We ran r2SCAN+rVV10 on Y4AuTe3 (Cmmm) and found that its ⟨q_Bader⟩(Y) is 1.72 e, its ⟨q_Bader⟩(Au) is -2.39 e and its ⟨q_Bader⟩(Te) is -1.49 e.

We ran r2SCAN on Y4Ni4In (C2/m) and found that its ⟨q_Bader⟩(Y) is 1.51 e, its ⟨q_Bader⟩(Ni) is -1.32 e and its ⟨q_Bader⟩(In) is -0.75 e.

When Pd3AgSe6 (P21/m) is calculated with r2SCAN, the ⟨q_Bader⟩(Ag) is 0.38 e, the ⟨q_Bader⟩(Pd) is 0.25 e and the ⟨q_Bader⟩(Se) is -0.19 e.

We ran r2SCAN+rVV10 on Rh4BaSb12 (Im-3) and found that its ⟨q_Bader⟩(Ba) is 1.27 e, its ⟨q_Bader⟩(Rh) is -0.62 e and its ⟨q_Bader⟩(Sb) is 0.10 e.

When Cu5RuSc6 (Cmmm) is calculated with r2SCAN, the ⟨q_Bader⟩(Sc) is 1.49 e, the ⟨q_Bader⟩(Ru) is -2.02 e and the ⟨q_Bader⟩(Cu) is -1.39 e.

When Ga2ZnSc2 (C2/m) is calculated with r2SCAN, the ⟨q_Bader⟩(Sc) is 1.49 e, the ⟨q_Bader⟩(Zn) is -0.60 e and the ⟨q_Bader⟩(Ga) is -1.19 e.

When NiEr6I10 (P-1) is calculated with r2SCAN+rVV10, the ⟨q_Bader⟩(Er) is 1.63 e, the ⟨q_Bader⟩(Ni) is -2.81 e and the ⟨q_Bader⟩(I) is -0.70 e.

When AuInSn (P-1) is calculated with r2SCAN, the ⟨q_Bader⟩(Au) is -0.89 e, the ⟨q_Bader⟩(In) is 0.53 e and the ⟨q_Bader⟩(Sn) is 0.36 e.

When Nb10Ge7 (P-3m1) is calculated with r2SCAN, the ⟨q_Bader⟩(Nb) is 0.83 e and the ⟨q_Bader⟩(Ge) is -1.19 e.

We ran r2SCAN+rVV10 on Bi2SnGa2 (I4/mmm) and found that its ⟨q_Bader⟩(Ga) is -0.02 e, its ⟨q_Bader⟩(Sn) is 0.09 e and its ⟨q_Bader⟩(Bi) is -0.03 e.

When Hf2Co2In (Immm) is calculated with r2SCAN, the ⟨q_Bader⟩(Hf) is 1.43 e, the ⟨q_Bader⟩(Co) is -1.20 e and the ⟨q_Bader⟩(In) is -0.46 e.

We ran r2SCAN on SnRhTi (Cm) and found that its ⟨q_Bader⟩(Ti) is 1.43 e, its ⟨q_Bader⟩(Rh) is -1.44 e and its ⟨q_Bader⟩(Sn) is 0.01 e.

We ran r2SCAN on Ti10GeBi6 (P-31m) and found that its ⟨q_Bader⟩(Ti) is 1.03 e, its ⟨q_Bader⟩(Ge) is -1.57 e and its ⟨q_Bader⟩(Bi) is -1.45 e.

We ran r2SCAN+rVV10 on CdPdBr5 (C2/c) and found that its ⟨q_Bader⟩(Cd) is 1.07 e, its ⟨q_Bader⟩(Pd) is 0.63 e and its ⟨q_Bader⟩(Br) is -0.34 e.

When NbHfInO6 (P-31c) is calculated with r2SCAN, the ⟨q_Bader⟩(In) is 2.06 e, the ⟨q_Bader⟩(Hf) is 2.69 e, the ⟨q_Bader⟩(Nb) is 2.86 e and the ⟨q_Bader⟩(O) is -1.27 e.

We ran r2SCAN on Li3TeS3Br (R3m) and found that its ⟨q_Bader⟩(Li) is 0.89 e, its ⟨q_Bader⟩(Te) is 1.19 e, its ⟨q_Bader⟩(S) is -1.01 e and its ⟨q_Bader⟩(Br) is -0.84 e.

We ran r2SCAN on D019 AlMg3 and found that its ⟨q_Bader⟩(Mg) is 1.25 e and its ⟨q_Bader⟩(Al) is -3.74 e.

When Fe2Sc3B2N3 (I4/mmm) is calculated with r2SCAN, the ⟨q_Bader⟩(Fe) is 0.08 e, the ⟨q_Bader⟩(Sc) is 1.85 e, the ⟨q_Bader⟩(B) is 0.20 e and the ⟨q_Bader⟩(N) is -2.04 e.

When Ti4Ta2C3S3 (C2/c) is calculated with r2SCAN, the ⟨q_Bader⟩(Ti) is 1.62 e, the ⟨q_Bader⟩(Ta) is 1.76 e, the ⟨q_Bader⟩(C) is -2.03 e and the ⟨q_Bader⟩(S) is -1.30 e.

When In4Ag2Mg5 (Pbam) is calculated with r2SCAN, the ⟨q_Bader⟩(Mg) is 1.51 e, the ⟨q_Bader⟩(Ag) is -1.57 e and the ⟨q_Bader⟩(In) is -1.10 e.

We ran r2SCAN on BaSr3Ag2 (C2/m) and found that its ⟨q_Bader⟩(Ba) is 0.89 e, its ⟨q_Bader⟩(Sr) is 0.68 e and its ⟨q_Bader⟩(Ag) is -1.46 e.

When TiKS2 (R-3m) is calculated with r2SCAN, the ⟨q_Bader⟩(K) is 0.79 e, the ⟨q_Bader⟩(Ti) is 1.74 e and the ⟨q_Bader⟩(S) is -1.27 e.

When ordered Hf0.5Zr0.5Co (Fm-3m) is calculated with r2SCAN, the ⟨q_Bader⟩(Hf) is 1.33 e, the ⟨q_Bader⟩(Zr) is 1.39 e and the ⟨q_Bader⟩(Co) is -1.36 e.

We ran r2SCAN+rVV10 on Bi (Pmmn) and found that its ⟨q_Bader⟩(Bi) is 0.00 e.